SrIr4Ga2Ge4 in I-42m, (001) surface, 13.4 Å film | HSE | density of states within about 0.2 eV of the Fermi level: 0.266 states/eV per atom
orthorhombic C3 Mn1 Sc3 in Cmcm, (001) surface, slab thickness = 7.0 Å | HSE | density of states within about 0.2 eV of the Fermi level: 0.263 states/eV per atom
Ni1 Pd1, (11-20)-oriented film, approximately 8 Å thick, with Pt on the outermost Pd sites | r²SCAN | density of states within about 0.2 eV of the Fermi level: 0.854 states/eV per atom | spin polarisation near the Fermi level: -63.26 % | largest spin moment on one atom: 1.170 μB
B19 TiAu martensite, (100) surface, slab thickness = 13.8 Å | AM05 | density of states within about 0.2 eV of the Fermi level: 1.286 states/eV per atom | spin polarisation near the Fermi level: 1.80 % | largest spin moment on one atom: 1.042 μB
tetragonal Mg1 Pd4 Pt4 in I4/mmm | GGA-PBEsol | density of states within about 0.2 eV of the Fermi level: 1.077 states/eV per atom
Co4Cu, (110) film, about 12 Å thick ({210} on the underlying cubic axes) | GGA-PBEsol | density of states within about 0.2 eV of the Fermi level: 1.007 states/eV per atom | spin polarisation near the Fermi level: -66.86 % | largest spin moment on one atom: 1.939 μB
tetragonal Bi4 S1 Y5 in I4/m, (110) surface, slab thickness = 20.4 Å | HSEsol | density of states within about 0.2 eV of the Fermi level: 0.252 states/eV per atom
IrRhZn4Si2 in P-6m2, (11-20) surface, 4.0 Å film | HSE | density of states within about 0.2 eV of the Fermi level: 0.465 states/eV per atom
tetragonal Hf2 Sc1 Si2 in P4/mbm, (100) surface, slab thickness = 7.0 Å | r²SCAN | density of states within about 0.2 eV of the Fermi level: 0.928 states/eV per atom
tetragonal Al5 Ni4 Ru1 in P4/mmm, (110) surface, slab thickness = 6.2 Å | r²SCAN+rVV10 | density of states within about 0.2 eV of the Fermi level: 0.495 states/eV per atom
cubic B1 Nb2 Ru6 in Fm-3m, (111) surface, slab thickness = 18.2 Å | HSE12 | density of states within about 0.2 eV of the Fermi level: 0.276 states/eV per atom
tetragonal Fe4 Zn3 in I4/mmm | HSE | density of states within about 0.2 eV of the Fermi level: 0.358 states/eV per atom | spin polarisation near the Fermi level: -35.55 % | largest spin moment on one atom: 2.955 μB
orthorhombic Ag4 Al1 Au1 in Cmmm | WC | density of states within about 0.2 eV of the Fermi level: 0.270 states/eV per atom
Ag1 La5 Zn4, (110)-oriented film, approximately 8 Å thick, with Li on the outermost Ag sites | SOGGA | density of states within about 0.2 eV of the Fermi level: 1.030 states/eV per atom
Ir2Rh7 in P-31m | GGA-PBEsol | density of states within about 0.2 eV of the Fermi level: 1.194 states/eV per atom | shear modulus (Hill average): 190.1 GPa | Young's modulus (Hill average): 475.2 GPa | elastic constant C11: 595.3 GPa | elastic constant C12: 189.9 GPa | elastic constant C13: 163.8 GPa
hcp Sn, (0001) surface, slab thickness = 5.3 Å | r²SCAN | density of states within about 0.2 eV of the Fermi level: 0.354 states/eV per atom
hexagonal Cu1 In1 Sc1 in P-62m, (10-10) surface, slab thickness = 19.0 Å | HISS (remark: doubtful) | density of states within about 0.2 eV of the Fermi level: 0.319 states/eV per atom
cubic Ru3 V1 in Pm-3m, (111) surface, slab thickness = 10.8 Å | r²SCAN | density of states within about 0.2 eV of the Fermi level: 1.169 states/eV per atom
orthorhombic Ga4 Sr3 in Immm, (010) surface, slab thickness = 7.1 Å | GGA-PBEsol | density of states within about 0.2 eV of the Fermi level: 0.719 states/eV per atom
Al1 Fe1 Hf1 Rh1, (110)-oriented film, approximately 9 Å thick, with Ga on the outermost Al sites | r²SCAN | density of states within about 0.2 eV of the Fermi level: 0.452 states/eV per atom | spin polarisation near the Fermi level: -7.28 % | largest spin moment on one atom: 2.283 μB
tetragonal Mo2 Rh1 Ti2 in I4/mmm, (110) surface, slab thickness = 4.4 Å | GGA-PBEsol | density of states within about 0.2 eV of the Fermi level: 1.329 states/eV per atom
orthorhombic Al3 Ni5 in Pbam, (100) surface, slab thickness = 4.9 Å | GGA-PBEsol | density of states within about 0.2 eV of the Fermi level: 0.798 states/eV per atom
TlSe-type InGaSe2 in I4/mcm, (100) surface, slab thickness = 12.1 Å | GGA-PBEsol | density of states within about 0.2 eV of the Fermi level: 0.165 states/eV per atom
tetragonal Au3 Ca2 Sr1 in P4/mmm, (101) surface, slab thickness = 10.3 Å | r²SCAN | density of states within about 0.2 eV of the Fermi level: 0.634 states/eV per atom
Al2 Nb1 Rh1, (110)-oriented film, thickness ≈ 8 Å, indices referred to the ordered cell, Co substituted for the outermost Al | GGA-PBEsol | density of states within about 0.2 eV of the Fermi level: 1.125 states/eV per atom | spin polarisation near the Fermi level: -6.22 % | largest spin moment on one atom: 0.390 μB
orthorhombic Au4 Pd3 in Immm, (010) surface, slab thickness = 3.9 Å | optB88-vdW | density of states within about 0.2 eV of the Fermi level: 0.795 states/eV per atom
cubic Se in Pm-3m, (111) surface, slab thickness = 12.9 Å | r²SCAN+D3(BJ)-ATM (remark: doubtful) | density of states within about 0.2 eV of the Fermi level: 0.440 states/eV per atom
tetragonal Rh5 Sr1 Y4 in P4/mmm, (110) surface, slab thickness = 9.6 Å | EV93 (remark: doubtful) | density of states within about 0.2 eV of the Fermi level: 0.653 states/eV per atom
Pt2 Si3 Ta1, (010)-oriented film, thickness ≈ 9 Å, indices referred to the ordered cell, Hf substituted for the outermost Ta | GGA-PBEsol | density of states within about 0.2 eV of the Fermi level: 0.568 states/eV per atom
hexagonal Ca1 Pt2 in P6_3/mmc, (10-10) surface, slab thickness = 4.6 Å | r²SCAN+SOC | density of states within about 0.2 eV of the Fermi level: 0.855 states/eV per atom
tetragonal Ni1 P1 Ta4 in P4/mcc, (101) surface, slab thickness = 5.7 Å | DFT-LDA | density of states within about 0.2 eV of the Fermi level: 1.092 states/eV per atom
tetragonal Ir1 W1 in P4/mmm, (110) surface, slab thickness = 11.7 Å | DFT-LDA | density of states within about 0.2 eV of the Fermi level: 0.752 states/eV per atom